Simulation summary

amorphous SiO2 with 4.1 OH per nm² after the reaction O-H* + CoCp(CO)2 → O-Co(CO)2* + CpH, H2 adsorbed, A = 1.45 nm² per cell by optB88-vdW//r2SCAN+rVV10 (remark: not checked against measurements; one patch of a glass that a learned potential made; the precursor's own reaction is doubtful; the slab has a lower form) -> ΔE_ads for the molecularly adsorbed state (negative = stable) -0.05 eV
amorphous HfO2 with 6.7 OH per nm², Hf(NO3)4 adsorbed on a full inhibitor layer of butanethiol (bound by BuSH + OH* → C4H9S* + H2O; 3.3 per nm²), less one molecule per cell,, 1.19 nm² cell by ωB97M-V//r2SCAN+rVV10 (remark: not checked against measurements; one patch of a glass that a learned potential made) -> ΔE_ads for the molecularly adsorbed state (negative = stable) -1.80 eV
clean TiN(100), (1,3-cyclohexadiene)(p-cymene)ruthenium adsorbed on a full inhibitor layer of butanethiol (bound by BuSH → C4H9S* + ½ H2; 5.6 per nm²), A = 1.78 nm² per cell by r2SCAN+rVV10 (remark: not checked against measurements; its electronic state is in doubt; the reference layer relaxed to a lower form) -> ΔE_ads for the molecularly adsorbed state (negative = stable) -0.54 eV
clean (111) facet of Cu, tricarbonyl(1,3-cyclohexadiene)ruthenium adsorbed on a full inhibitor layer of acetylacetone (enol) (bound by Hacac → C5H7O2* + ½ H2; 2.7 per nm²), A = 1.48 nm² per cell by rev-vdW-DF2//r2SCAN+rVV10 (remark: not checked against measurements; the inhibitors move aside, over an unknown barrier) -> ΔE_ads for the molecularly adsorbed state (negative = stable) -0.16 eV
bare W(110), WOCl4 adsorbed on a full inhibitor layer of butanethiol (bound by BuSH → C4H9S* + ½ H2; 6.1 per nm²), 1.48 nm² cell by r2SCAN+rVV10 (remark: not checked against measurements; the adsorbed precursor is ionized, so this holds only at about one per cell) -> ΔE_ads for the molecularly adsorbed state (negative = stable) -1.33 eV
clean (0001) facet of Ru, tricarbonyl(trimethylenemethane)ruthenium adsorbed on a full inhibitor layer of (tert-butyl)(dimethylamino)dimethylsilane (bound by SiMe2(tBu)(NMe2) → SiC8H20N* + ½ H2; 1.9 per nm²), less one molecule per cell,, A = 1.57 nm² per cell by r2SCAN+rVV10 (remark: not checked against measurements) -> ΔE_ads for the molecularly adsorbed state (negative = stable) -3.33 eV